Simulation summary

Q: What does DD-r2SCAN give for a Ru interstitial defect in m-HfO<sub>2</sub> (spin-polarized, total moment 2 μB at charge state +2 and 1 μB at charge state +1) (remark: the spin is unsure)?
A: The mass-weighted displacement ΔQ between the charge states (+2/+1) is 1.80 amu^½ Å and the largest displacement of an atom between the charge states (+2/+1) is 0.08 Å.